AM05 run on MnPBr [Pca2₁, orthorhombic], spins ferromagnetic finished: calculated band gap = 0.00 eV
PBE+D3 run on B1 lutetium monotelluride finished: calculated band gap = 0.00 eV
PBEsol run on tin zinc oxide Sn₃ZnO₄, 2D sheet, +3% biaxial strain in its plane finished: calculated band gap = 2.41 eV
PBE run on WSe₂ (tungsten diselenide), 2D sheet finished: calculated band gap = 1.55 eV